Calculated properties

PBEsol gives the (11-20) surface plane of rhombohedral HgGeSb2 (R3m) (6.7 Å film) a mean density of states in a window of roughly ±0.2 eV centred on E_F of 0.399 states/eV per atom. r2SCAN gives hcp Mn (P63/mmc) a mean density of states in a window of roughly ±0.2 eV centred on E_F of 1.331 states/eV per atom and a mean Fermi speed of 3.179 10⁵ m/s. PBE predicts that the (11-20) surface plane of rhombohedral AlNbN2 (R-3m) (7.2 Å film) has a mean density of states in a window of roughly ±0.2 eV centred on E_F of 0.327 states/eV per atom. PBEsol gives the (1 1 0) surface plane of orthorhombic AgCuIn4 (Cmme) (4.7 Å film) (remark: doubtful) a mean density of states in a window of roughly ±0.2 eV centred on E_F of 0.463 states/eV per atom. PBE predicts that the (1 0 0) surface plane of gamma-TiCu (4.7 Å film) has a mean density of states in a window of roughly ±0.2 eV centred on E_F of 1.150 states/eV per atom. LDA gives an atomically thin sheet of tetragonal ordered MnSe0.5Te0.5 (P4mm) (1 layer) a mean density of states in a window of roughly ±0.2 eV centred on E_F of 0.597 states/eV per atom, a spin polarisation near the Fermi level of 45.35 % and a largest atomic spin magnetic moment of 1.539 μB. PBE predicts that the (10-10) surface plane of trigonal Sc2VN3 (P-3m1) (10.5 Å film) has a mean density of states in a window of roughly ±0.2 eV centred on E_F of 0.398 states/eV per atom. PBEsol gives the (1 0 0) surface plane of tetragonal Re3Ir (I4/mmm) (7.7 Å film) a mean density of states in a window of roughly ±0.2 eV centred on E_F of 1.019 states/eV per atom. PBEsol predicts that the (1 1 0) surface plane of cubic TiSi (Fm-3m) (7.1 Å film) has a mean density of states in a window of roughly ±0.2 eV centred on E_F of 0.909 states/eV per atom. PBE predicts that the (11-20) surface plane of hexagonal ordered PdSe0.5Te0.5 (P-6m2) (4.1 Å film) has a mean density of states in a window of roughly ±0.2 eV centred on E_F of 1.185 states/eV per atom. LDA gives a (001)-oriented slab of Ta2NbGe4Si2 (about 13 Å thick (on the ordered crystal's own axes)) a mean density of states in a window of roughly ±0.2 eV centred on E_F of 0.682 states/eV per atom. LDA predicts that orthorhombic HfZrNbN3 (Imm2) has a mean density of states in a window of roughly ±0.2 eV centred on E_F of 0.327 states/eV per atom. PBEsol predicts that the (10-11) surface plane of rhombohedral Cu4Al (R-3m) (6.8 Å film) has a mean density of states in a window of roughly ±0.2 eV centred on E_F of 0.319 states/eV per atom. PBEsol predicts that the (11-20) surface plane of rhombohedral AuAg (R-3m) (4.3 Å film) has a mean density of states in a window of roughly ±0.2 eV centred on E_F of 0.252 states/eV per atom. PBEsol gives VNbC2 (P-6m2) a mean density of states in a window of roughly ±0.2 eV centred on E_F of 0.842 states/eV per atom, a mean Fermi speed of 2.884 10⁵ m/s, a spin polarisation near the Fermi level of 0.42 %, a shear modulus (VRH average) of 109.7 GPa, a Hill-averaged Young's modulus of 291.9 GPa and a second-order elastic constant C11 of 465.0 GPa. WC predicts that AlCu (R-3m) has a mean density of states in a window of roughly ±0.2 eV centred on E_F of 0.327 states/eV per atom and a mean Fermi speed of 9.261 10⁵ m/s. PBE gives the (11-20) surface plane of rhombohedral RuNiGe4 (R-3m) (6.1 Å film) a mean density of states in a window of roughly ±0.2 eV centred on E_F of 0.504 states/eV per atom. PBE predicts that a (0001)-oriented slab of In (about 14 Å thick) has a mean density of states in a window of roughly ±0.2 eV centred on E_F of 0.496 states/eV per atom. WC predicts that a (0001)-oriented slab of Fe3Sn (about 8 Å thick) has a mean density of states in a window of roughly ±0.2 eV centred on E_F of 0.714 states/eV per atom, a spin polarisation near the Fermi level of -25.95 % and a largest atomic spin magnetic moment of 2.370 μB. PBE predicts that the (11-20) surface plane of hexagonal HfGa (P-6m2) (6.2 Å film) has a mean density of states in a window of roughly ±0.2 eV centred on E_F of 0.655 states/eV per atom. WC gives the (1 0 0) surface plane of orthorhombic TiPdSi2 (Pmn21) (7.8 Å film) a mean density of states in a window of roughly ±0.2 eV centred on E_F of 0.557 states/eV per atom. PBEsol predicts that the (1 0 0) surface plane of tetragonal Fe2As (P4/nmm) (8.9 Å film) has a mean density of states in a window of roughly ±0.2 eV centred on E_F of 0.964 states/eV per atom, a spin polarisation near the Fermi level of -30.46 % and a largest atomic spin magnetic moment of 2.549 μB. LDA predicts that the (10-10) surface of PdSe (P63/mmc) (13.3 Å film) has a mean density of states in a window of roughly ±0.2 eV centred on E_F of 0.537 states/eV per atom. vdW-DF gives trigonal TaMoN2 (P-3m1) a mean density of states in a window of roughly ±0.2 eV centred on E_F of 0.404 states/eV per atom and a mean Fermi speed of 5.978 10⁵ m/s.